compound; symmetry; method; remark; result
NbWS3Te; Pmm2; optB86b-vdW; -; mean density of states in a window of roughly ±0.4 eV centred on E_F 0.470 states/eV per atom
Au₂La; Imma; PET-OMAD-S (machine-learned potential); doubtful: it relaxed to a cell whose proportions differ from the given one's by over 8%; enthalpy of formation -0.82 eV per atom